Simulation summary

amorphous oxide of In and Zn in the atomic ratio 1:3, O atom (bonded to 1 In and 3 Zn; 3.65 Å from the defect) at interstitial H (charge -1; as a hydroxyl; nearest metals Zn at 2.3 Å, Zn at 2.3 Å, Zn at 2.4 Å, Zn at 2.5 Å and Zn at 2.7 Å)
functional: HSE06 on r2SCAN geometries
remark: such values missed their lab check; a learned potential made the glass; it may ionize in a larger cell; metals trap two of the electrons, and in HSE06 such forms are almost never as stable as charge +1; includes a lasting rearrangement of the glass; the sign means little, as η is near 1
¹⁷O quadrupolar coupling constant C_Q: -1.74 MHz

low-density a-InGaZnO4 (ρ = 4.75 g/cm³), O atom (bonded to 2 Ga and 1 Zn; 3.25 Å from the defect) at an O vacancy (charge 0; the missing O was bonded to 1 In and 2 Ga; nearest metals In at 1.6 Å, Ga at 1.6 Å, Ga at 2.5 Å, Ga at 3.3 Å and Ga at 3.6 Å)
functional: LAK on r2SCAN geometries
remark: such values missed their lab check; a learned potential made the glass; includes a lasting rearrangement of the glass
¹⁷O quadrupolar coupling constant C_Q: 4.47 MHz

Ga2O3 (amorphous), O atom (bonded to 3 Ga; 2.85 Å from the defect) at an O vacancy (charge 0; the missing O was bonded to 3 Ga; nearest metals Ga at 1.5 Å, Ga at 1.7 Å, Ga at 2.2 Å, Ga at 3.3 Å and Ga at 3.5 Å)
functional: r2SCAN
remark: such values missed their lab check; a learned potential made the glass
¹⁷O quadrupolar coupling constant C_Q: 4.29 MHz
electric-field-gradient (EFG) asymmetry η: 0.69

amorphous In-Ga-Zn oxide (In:Ga:Zn = 2:1:2), O atom (bonded to 1 In and 3 Zn; 3.68 Å from the defect) at interstitial H (charge +1; as a hydroxyl; nearest metals Ga at 2.3 Å, Ga at 2.3 Å, Zn at 2.7 Å, In at 2.8 Å and Zn at 3.0 Å)
functional: LAK on r2SCAN geometries
remark: such values missed their lab check; a learned potential made the glass; the sign means little, as η is near 1
¹⁷O quadrupolar coupling constant C_Q: -2.40 MHz

amorphous In-Ga-Zn oxide (In:Ga:Zn = 1:3:6), O atom (bonded to 1 Ga and 3 Zn; 3.31 Å from the defect) at interstitial H (charge +1; as a hydroxyl; nearest metals Zn at 2.5 Å, Zn at 2.5 Å, Zn at 2.5 Å, In at 2.6 Å and Zn at 3.1 Å)
functional: HSE06 on r2SCAN geometries
remark: such values missed their lab check; a learned potential made the glass
¹⁷O quadrupolar coupling constant C_Q: 3.37 MHz

amorphous indium gallium zinc oxide with an atomic ratio of In:Ga:Zn = 5:1:3, O atom (bonded to 2 In and 2 Zn; 2.28 Å from the defect) at an O vacancy (charge +2; the missing O was bonded to 1 In, 1 Ga and 2 Zn; nearest metals Zn at 2.0 Å, Zn at 2.3 Å, In at 2.6 Å, Ga at 2.9 Å and Ga at 3.2 Å)
functional: HSE06 on r2SCAN geometries
remark: such values missed their lab check; a learned potential made the glass; includes a lasting rearrangement of the glass
¹⁷O quadrupolar coupling constant C_Q: -1.65 MHz

amorphous oxide of Ga and Zn in the atomic ratio 1:1, O atom (bonded to 2 Ga and 2 Zn; 3.54 Å from the defect) at interstitial H (charge +1; as a hydroxyl; nearest metals Ga at 2.4 Å, Ga at 2.5 Å, Ga at 2.5 Å, Zn at 2.6 Å and Zn at 2.7 Å)
functional: LAK on r2SCAN geometries
remark: such values missed their lab check; a learned potential made the glass
¹⁷O quadrupolar coupling constant C_Q: -2.98 MHz

amorphous oxide of In and Zn in the atomic ratio 1:1, O atom (bonded to 3 In and 1 Zn; 3.08 Å from the defect) at an O vacancy (charge 0; the missing O was bonded to 1 In and 3 Zn; nearest metals In at 1.5 Å, Zn at 1.7 Å, Zn at 2.4 Å, Zn at 2.4 Å and In at 3.4 Å)
functional: LAK on r2SCAN geometries
remark: such values missed their lab check; a learned potential made the glass
¹⁷O quadrupolar coupling constant C_Q: -0.90 MHz

amorphous indium gallium zinc oxide with an atomic ratio of In:Ga:Zn = 4:1:1, O atom (neighbours Zn at 2.02 Å (which has 4 O), In at 2.13 Å (5 O), In at 2.23 Å (5 O), In at 2.26 Å (5 O); 2.54 Å from the defect) at interstitial H (charge -1; as H on metal; nearest metals In at 1.8 Å, In at 2.0 Å, In at 2.9 Å, In at 3.0 Å and Ga at 3.0 Å)
functional: LAK on r2SCAN geometries
remark: such values missed their lab check; a learned potential made the glass; usually not the lowest form at this charge; the sign means little, as η is near 1
¹⁷O quadrupolar coupling constant C_Q: 1.51 MHz
electric-field-gradient (EFG) asymmetry η: 0.92

amorphous indium gallium zinc oxide with an atomic ratio of In:Ga:Zn = 3:1:1, O atom (bonded to 2 In and 1 Zn at 1.91 to 2.11 Å), defect-free, melt-quenched sample 4
functional: LAK on r2SCAN geometries
remark: such values missed their lab check; a learned potential made the glass
¹⁷O quadrupolar coupling constant C_Q: 3.86 MHz

amorphous In-Ga-Zn oxide (In:Ga:Zn = 4:2:3), O atom (bonded to 2 In and 1 Ga; 3.14 Å from the defect) at an O vacancy holding one H (charge -1; as H on metal; the missing O was bonded to 1 In, 1 Ga and 2 Zn; nearest metals Zn at 1.6 Å, In at 2.0 Å, In at 2.2 Å, Zn at 2.3 Å and Ga at 3.0 Å)
functional: LAK on r2SCAN geometries
remark: such values missed their lab check; a learned potential made the glass; it may ionize in a larger cell; metals trap two of the electrons, and in HSE06 such forms are almost never as stable as charge +1
¹⁷O quadrupolar coupling constant C_Q: 5.37 MHz

amorphous In-Ga-Zn oxide (In:Ga:Zn = 2:1:3), O atom (bonded to 1 In, 1 Ga and 2 Zn at 1.90 to 2.12 Å), defect-free, quenched sample 2
functional: r2SCAN with semicore states
remark: such values missed their lab check; a learned potential made the glass
¹⁷O quadrupolar coupling constant C_Q: -3.24 MHz

amorphous oxide of Ga and Zn in the atomic ratio 1:2, O atom (bonded to 1 Ga and 2 Zn at 1.78 to 1.96 Å), defect-free, melt-quenched sample 2
functional: HSE06 on r2SCAN geometries
remark: such values missed their lab check; a learned potential made the glass
¹⁷O quadrupolar coupling constant C_Q: 5.67 MHz

amorphous indium gallium zinc oxide with an atomic ratio of In:Ga:Zn = 1:1:2, O atom (bonded to 3 In and 1 Ga; to 2 In and 1 Ga without the defect; 2.59 Å from the defect) at interstitial H (charge -1; as a hydroxyl; nearest metals Ga at 2.3 Å, Zn at 2.4 Å, Zn at 2.5 Å, Ga at 2.6 Å and In at 2.8 Å)
functional: HSE06 on r2SCAN geometries
remark: such values missed their lab check; a learned potential made the glass; metals trap two of the electrons, and in HSE06 such forms are almost never as stable as charge +1; includes a lasting rearrangement of the glass
¹⁷O quadrupolar coupling constant C_Q: 3.56 MHz

amorphous oxide of In and Ga in the atomic ratio 3:1, O atom (bonded to 2 In and 1 Ga; 2.58 Å from the defect) at interstitial H (charge -1; as a hydroxyl; nearest metals Ga at 2.4 Å, Ga at 2.5 Å, In at 2.7 Å, Ga at 2.8 Å and In at 3.0 Å)
functional: LAK on r2SCAN geometries
remark: such values missed their lab check; a learned potential made the glass; it may ionize in a larger cell; metals trap two of the electrons, and in HSE06 such forms are almost never as stable as charge +1; includes a lasting rearrangement of the glass
¹⁷O quadrupolar coupling constant C_Q: 4.24 MHz

amorphous indium gallium zinc oxide with an atomic ratio of In:Ga:Zn = 3:2:1, O atom (bonded to 1 In, 1 Ga and 1 Zn; 3.27 Å from the defect) at interstitial H (charge -1; as a hydroxyl; nearest metals Zn at 2.5 Å, Ga at 2.5 Å, In at 2.7 Å, In at 2.8 Å and Ga at 3.0 Å)
functional: r2SCAN
remark: such values missed their lab check; a learned potential made the glass; metals trap two of the electrons, and in HSE06 such forms are almost never as stable as charge +1
¹⁷O quadrupolar coupling constant C_Q: 4.45 MHz
electric-field-gradient (EFG) asymmetry η: 0.37